First-principles data

- α-quartz SiO2(10-10) with a vicinal silanol density of 7.6 nm⁻², etch step (*O)Si(OH)3 + H2O(g) + H2O(g) → *OH + H2O(g) + Si(OH)4(g) (H2O breaking the last Si-O back bond, with a second H2O as the proton's relay; once the site has reacted with 2 H2O), supercell cross-section 1.31 nm²: transition-state theory on r2SCAN+rVV10 (remark: this method missed its lab check on barriers; a higher saddle may lie on the way; other bonds change too; the products lie above the transition state) log₁₀ of the surface reaction rate constant k (s⁻¹) from the adsorbed state at 25 °C -13.4, log₁₀ of the surface reaction rate constant k (s⁻¹) from the adsorbed state at 250 °C -2.7, log₁₀ of the surface reaction rate constant k (s⁻¹) from the adsorbed state at 600 °C 2.9
- HfZrO4 [Cmmm], Ce on Hf's site: HSE (remark: less sure for a partly filled d or f shell; the host's gap may be too narrow; not checked against measurements) (0/-1) acceptor level above the valence band 3.35 eV, (0/-1) acceptor level below the conduction band 2.01 eV
- a-GaZnO (Ga:Zn = 5:1), Ga atom (neighbours O at 1.81, 1.84, 1.86 and 1.86 Å; nearest metal Ga at 2.99 Å; 4.68 Å from the defect) at an O vacancy holding one H (charge 0; as H on metal; the missing O was bonded to 3 Ga; nearest metals Ga at 2.0 Å, Ga at 2.0 Å, Ga at 2.1 Å, Ga at 3.2 Å and Ga at 3.4 Å): HSE06 on r2SCAN geometries (remark: not checked against measurements; a learned potential made the glass; it may ionize in a larger cell; this method's Ga and In couplings were 30 to 70% too small in two measured radicals; the isotropic part lacks core polarization; this form is never the stable one in HSE06) A_iso(⁶⁹Ga) 176 MHz, principal value of A(⁶⁹Ga) with the smallest magnitude 172 MHz, intermediate-magnitude principal value of the ⁶⁹Ga hyperfine tensor 173 MHz, ⁶⁹Ga hyperfine principal value (largest in magnitude) 183 MHz
- (0001)-oriented α-Al2O3 with its surface hydroxylated to 15.3 bridging OH per nm², N atom (in C9H24HfN3; bonded to 2 C and Hf; one of 3 alike) of the adsorbed product of the step O-H* + Hf(NEtMe)4 → O-Hf(NEtMe)3* + HNEtMe, coverage 0.73 × 10¹⁴ cm⁻²: r2SCAN on r2SCAN+rVV10 geometries (remark: the product may have lower forms) difference between the highest and lowest initial-state N 1s shifts of like atoms 0.40 eV
- the reaction HCOOH* → COOH* + H* on Ru(10-15) precovered with 1.2 dmpd per nm², 1.69 nm² cell, dmpd: 2,4-dimethylpentadienyl: harmonic transition-state theory on optB88-vdW//rev-vdW-DF2 (remark: the same calculation in rev-vdW-DF2 missed its lab check on clean surfaces' barriers) log10 of the forward rate coefficient in s⁻¹ at 200 °C 10.0, log10 of the forward rate coefficient in s⁻¹ at 300 °C 10.6, log10 of the forward rate coefficient in s⁻¹ at 400 °C 11.0, log10 of the site-normalized backward rate constant in s⁻¹ at unit coverages, 300 °C 4.7
- gas-phase protolysis Pt(CH3)3Cp + CH3OH → Pt(CH3O)(CH3)3 + CpH: r2SCAN-D4//ωB97X-D3(BJ) (remark: the same calculation in ωB97M-V missed its lab check on transition metals' reaction enthalpies) enthalpy of reaction at 298 K 125.8 kJ/mol
- A-type lanthana, Bi incorporated on the La sublattice, total magnetic moment 1 μB for q = -1 and 0 μB for q = -2: HISS (remark: one charge is never the lowest (negative U); the same atoms are lower as another defect; the host also self-traps holes; such values missed their lab check) vertical emission energy for radiative capture of a hole by the defect in charge state -2 3.05 eV, vertical photoionisation energy for hole release from charge state -1 5.54 eV
- the gas-phase dissociative ionization e⁻ + SiF3(SMe) → SiF3 + SMe⁺ (rearranged) + 2 e⁻: r2SCAN-D4//ωB97X-D3(BJ) (remark: not checked against measurements) thermodynamic energy threshold E_thr at 0 K 11.80 eV
- pristine GaAs (110) facet, F atom (bonded to Ga of the surface) of reacted XeF2 (split into Xe (with no bond to the surface), F (on Ga) and F (on As)), coverage 0.74 × 10¹⁴ cm⁻²: HSE06 ΔSCF on r2SCAN+rVV10 geometries (remark: its lab check passed, but had no case like this; other products may be lower) F 1s binding energy (referenced to the vacuum level of the adsorbate-free surface, calibrated to one measured line) 688.07 eV
- the reaction SiH3CH3* → SiH2CH3* + H* on Si-terminated IrSi(011) (axes b < a < c) precovered with 5.1 F per nm², 1.57 nm² cell: r2SCAN+rVV10//rev-vdW-DF2 (remark: the same calculation in rev-vdW-DF2 missed its lab check on clean surfaces' barriers; the clean surface's value is doubtful) transition-state energy relative to that on the clean surface, both referenced to the gas phase -0.35 eV
- isolated slab with 5 metal-atom layers built from bulk ferroelectric Pca21 HfO2 in the (111) orientation, polar c axis, 1 O replaced by N on the positive surface and 1 by F on the negative surface per 45 Å² cell: one-shot HSE06 on r2SCAN+rVV10 orbitals and geometries (remark: not checked against measurements) energy change from the bare film (per pair of charges put on the faces, taking up HF and NH3 and giving off H2O, negative if favorable) -0.103 eV, IE shift vs. bare film (from bulk E_v, avg. of both faces) -0.28 eV
- rutile tin dioxide [P4_2/mnm, no. 136], N incorporated on the O sublattice complexed with Zn incorporated on the Sn sublattice, charge +3, C1 symmetry, local vibrational mode: the 3rd highest of 3: HSE06 at r2SCAN's lattice (remark: its lab check passed, but had no case like this; may lie within the host's longitudinal optical band) vibrational frequency in the harmonic approximation 843 cm⁻¹
- Ir(CH2CHCH2)(CO)2* → Ir(CO)2* + CH2CHCH2* on Ir(100): harmonic transition-state theory on RPBE//rev-vdW-DF2 log10 of the forward rate coefficient in s⁻¹ at 200 °C 11.1, log10 of the forward rate coefficient in s⁻¹ at 300 °C 11.5, log10 of the forward rate coefficient in s⁻¹ at 400 °C 11.7, log10 of the site-normalized backward rate constant in s⁻¹ at unit coverages, 300 °C 6.9
- platinum(5 0 1) slab [Fm-3m, no. 225], non-reconstructed, misoriented from the (100) plane: LDA on rescaled PBEsol geometries (remark: not checked against measurements) E_surf 2.48 J/m² [experiment: Pt (Fm-3m): mean surface energy = 2.28 J/m² (solid at melting point)]
- wurtzite zinc oxide, Pd incorporated on the Zn sublattice, charge -1, spin 1/2, about Cs symmetry, nucleus: Zn with 4 O at 1.97 to 1.98 Å, 5.05 Å from the atom with the most spin: PBEsol on HSE06 geometries quadrupole coupling constant of ⁶⁷Zn 1.39 MHz, spin density integrated over the atom's Voronoi cell 0.004 electrons
- 4H-SiC(000-1) with each top C singly capped by H, 3.1 H per nm² of which are replaced by Cl, 0.98 nm^2 surface supercell: HSE06//r2SCAN+rVV10 (remark: on the hexagonally stacked one of this polytype's two terraces; r2SCAN+rVV10 missed its lab check on level shifts) VBM of the upper half of the slab vs. vacuum -5.75 eV, E_LUMO − E_vac for the upper half of the slab -2.40 eV
- GaF3(01-12) at its sixfold site, reaction Ga(NMe2)2* + F* → Ga vacancy + GaF(NMe2)2(g) at a top Ga atom (originally bonded to 6 F), 2.01 nm² cell: rev-vdW-DF2//r2SCAN+rVV10 (remark: not checked against measurements; a state may be metastable) desorption energy (E_des) of the etch product 3.83 eV
- gaseous RhHCpF: ωB97X-D3(BJ) net dipole moment 5.95 D
- amorphous In-Ga oxide (In:Ga = 2:1), O atom (bonded to 2 In and 2 Ga at 1.94 to 2.23 Å), defect-free, quenched sample 5: HSE06 on r2SCAN geometries (remark: such values missed their lab check; a learned potential made the glass) ¹⁷O QCC (C_Q) -2.74 MHz
- polar orthorhombic (Pca21) HfO2 with Gd on 6.25% of the cation sites and compensating vacancies on 1.56% of the O sites, (111) film at -2% biaxial strain, one quasi-random Hf30Gd2O63 cell, lowest unconstrained path found for polarization reversal in 32 formula units: DFT-LDA (remark: not checked against measurements) barrier height for polarization switching 38.0 meV per formula unit
- vanadium nitride [P-6m2, no. 187], Ga incorporated on the vanadium sublattice, chemical-potential range limited by precipitation of the pure elements or by vacancies forming spontaneously, without other compounds as competing phases: optB86b-vdW on r2SCAN geometries (remark: not checked against measurements) Ga impurity formation energy in the V-rich limit, referenced to bulk Ga 4.77 eV, Ga impurity formation energy in the N-rich limit, referenced to bulk Ga 2.03 eV
- O monovacancy near the interface of HfO2-capped, Ga-terminated GaAs(001), 3.5 Å into the amorphous HfO2 from interface 2, the lower cation-terminated (001) face of GaAs against HfO2, at a site bonded to 2 Hf: HSE (remark: one site in one model; includes a wider rearrangement of the stack; the defect moves or rebonds away from this site; a lower structure may be missing; this method missed its lab check) defect effective U parameter centered on charge state +1 -0.50 eV
- wurtzite gallium nitride, Sn incorporated on the Ga sublattice complexed with Zn incorporated on the Ga sublattice, q = 0: r²SCAN Bader partial charge q on one nitrogen atom lying 1.2 Å from the defect center -1.58 e, Bader partial charge q on one nitrogen atom lying 2.2 Å from the defect center -1.59 e, ⟨q_Bader⟩ over 2 N atoms at 2.5 Å from the defect centre -1.60 e, ⟨q_Bader⟩ over 2 N atoms at 3.2 Å from the defect centre -1.60 e, Bader partial charge q on one nitrogen atom lying 3.4 Å from the defect center -1.60 e, ⟨q_Bader⟩ over 2 Ga atoms at 3.5 Å from the defect centre 1.62 e
- zinc at a Σ3 (110) twist grain boundary in body-centered cubic molybdenum, substitutional at Mo site, 1.19 solute atoms/nm²: LAK + Landauer transport (remark: the same calculation in r2SCAN missed its lab check on pure metals' clean boundaries; may not be converged) impurity-induced excess boundary resistance (resistance × area) 0.111 fΩ m², areal resistance 0.902 fΩ m², mean reflection coefficient for electrons 50.1 %, Landauer conductance per unit area 0.5550 ×10¹⁵ S/m²